Zr2AlSb2 in Imm2
functional: r2SCAN+rVV10
mean atomic volume: 22 Å³ per atom